DFT results

## Hf1 Mn4 Zn1 (space group F-43m, #216)
PBEsol+DMFT results
maximum dynamically screened moment of a d shell in the paramagnetic state: 0.686 μ_B
largest instantaneous d-shell magnetic moment: 2.135 μ_B
quasiparticle mass enhancement: 1.811

## Co1 Ge2 Pd1 (space group Pmc21, #26), 1 + 1 superlattice
HISS results
electronic DOS in a window of about ±0.4 eV centered on the Fermi energy: 0.146 states/eV per atom

## Ag2 Pd1 Sr1 (space group Cmcm, #63)
PBEsol results
volume: 21.3 Å³ per atom

## As2 Fe3 Ti2 (space group R3m, #160)
MS2 results
theoretical band gap: 1.21 eV

## Co2 Fe1 Pd3 Pt2 (space group P4/nmm, #129), 2 + 2 superlattice
EAM (force field) results
Hill shear modulus: 60.87 GPa
Hill Young's modulus EH: 166.9 GPa
VRH Poisson's ratio: 0.371
longitudinal wave velocity of the polycrystalline aggregate: 4.676 km/s
transverse elastic wave velocity in the polycrystal: 2.119 km/s
Debye temperature from elastic constants: 298.6 K

## Co2 Sc1 Ti4 Y1 (space group Pm, #6), 1 + 1 superlattice
r2SCAN results
electronic DOS in a window of about ±0.4 eV centered on the Fermi energy: 1.196 states/eV per atom

## Ga1 Nb1 Ta1 (space group I4mm, #107)
PBEsol results
formation energy per atom: -0.18 eV per atom

## C1 Ni2 (space group P63/mmc, #194)
PBEsol+DMFT results
maximum dynamically screened moment of a d shell in the paramagnetic state: 0.022 μ_B
largest instantaneous d-shell magnetic moment: 1.075 μ_B
quasiparticle mass enhancement: 1.224

## MgCdTeSe (space group Cm), 4 + 4 superlattice
HSE06 results
theoretical band gap: 0.00 eV

## Al1 Ga1 S2 Te1 (space group Imm2, #44), 1 + 1 superlattice
PET-OMat-S (machine-learned potential) results
volume: 26.6 Å³ per atom

## Bi1 Sb1 Ta2 Zr4 (space group P4/mmm, #123), 1 + 1 superlattice
PBEsol results
theoretical band gap: 0.00 eV

## Ir2 Rh2 Ta1 Ti1 Zn2 (space group P-4m2, #115), 2 + 2 superlattice
LDA results
remark: doubtful: it includes the strain energy of another functional's geometry
formation energy per atom: -0.67 eV per atom

## TiNiGeSi (space group Pm)
r2SCAN results
theoretical band gap: 0.00 eV

## Fe1 P1 Ta4 (space group P4/mcc, #124)
LDA results
electronic DOS in a window of about ±0.4 eV centered on the Fermi energy: 0.851 states/eV per atom

## Al1 Cu1 Pd2 (space group Pmma, #51), 4 + 4 superlattice
HSE06 results
formation energy per atom: -0.69 eV per atom

## IrCo4 (space group I4/m)
PBEsol+DMFT results
theoretical band gap: 0.00 eV

## HfZrN2 (space group P63/mmc)
LAK results
remark: doubtful: it includes the strain energy of another functional's geometry
formation energy per atom: -1.90 eV per atom

## FeB-type titanium monoboride
TPSS results
remark: doubtful: it includes the strain energy of another functional's geometry
formation energy per atom: -0.88 eV per atom
observed: formation enthalpy -160.25 kJ/mol (298 K)

## Ge1 O6 Si1 Sr2 (space group P4/mmm, #123), 1 + 1 superlattice
WC results
orientationally averaged effective hole mass (harmonic average): 0.897 mₑ

## La1 N1 Rh2 Si2 (space group I4/mmm, #139)
r2SCAN results
volume: 15.9 Å³ per atom

## Al1 Fe2 Ga1 Hf2 Ir2 (space group P-4m2, #115), 1 + 1 superlattice
HSE06 results
ρ: 13.64 g/cm³
mean nearest-neighbour (NN) spacing: 2.653 Å
a: 4.339 Å
c-axis lattice parameter: 6.143 Å
mean Ga–neighbor distance (8 nearest neighbors): 2.666 Å
mean Al–neighbor distance (8 nearest neighbors): 2.651 Å

## Co2 Fe1 Ni2 Pt1 (space group Cm, #8), 2 + 2 superlattice
PET-OMat-S (machine-learned potential) results
Hill shear modulus: 87.29 GPa
Hill Young's modulus EH: 223.2 GPa
VRH Poisson's ratio: 0.278
longitudinal wave velocity of the polycrystalline aggregate: 5.002 km/s
transverse elastic wave velocity in the polycrystal: 2.773 km/s
Debye temperature from elastic constants: 403.3 K

## Na2GeO3 (sodium germanate) (space group Cmc21, #36)
MACE-MPA-0 (machine-learned potential) results
formation energy per atom: -1.93 eV per atom

## C1 Mo1 N1 Nb1 (space group P-6m2, #187), 4 + 4 superlattice
PET-OMat-S (machine-learned potential) results
formation energy per atom: -0.46 eV per atom

## Cr3 Cu1 (space group Pm-3n, #223)
PBEsol results
formation energy per atom: 0.22 eV per atom

## Mo1 Si1 (space group Pnma, #62)
AM05 results
remark: doubtful: it includes the strain energy of another functional's geometry
formation energy per atom: -0.33 eV per atom

## kotulskite (palladium monotelluride)
PBEsol results
formation energy per atom: -0.38 eV per atom
observed: formation enthalpy -39 kJ/mol (298 K)

## Al1 Mg2 Ni1 (space group P63/mmc, #194)
MACE-MPA-0 (machine-learned potential) results
Hill shear modulus: 41.99 GPa
Hill Young's modulus EH: 105.6 GPa
stiffness matrix element C11: 137.8 GPa
stiffness matrix element C12: 70.24 GPa
stiffness matrix element C13: 32.01 GPa
stiffness matrix element C33: 118.4 GPa

## As2 Cd1 Fr2 Zn1 (space group P-6m2, #187), 1 + 1 superlattice
HSE12s results
stiffness matrix element C44: 10.86 GPa
VRH Poisson's ratio: 0.251
longitudinal wave velocity of the polycrystalline aggregate: 2.852 km/s
transverse elastic wave velocity in the polycrystal: 1.643 km/s
Debye temperature from elastic constants: 166.8 K

## Ga2 Mn2 Se5, sheet
LDA results
remark: not the ground state; doubtful
DOS spin polarization near EF: -4.69 %

## CeS2 (cerium disulfide) (space group Fm-3m, #225)
HSE06 results
theoretical band gap: 1.69 eV

## In1 N1 Y1 (space group P3m1, #156), 2 + 2 superlattice
mTASK results
electronic DOS in a window of about ±0.4 eV centered on the Fermi energy: 0.348 states/eV per atom